First-principles data

vdW-DF3-opt1 run on Hf2 Ru1 Zn1 [P4/mmm] finished: cell volume per atom = 16.9 Å³ per atom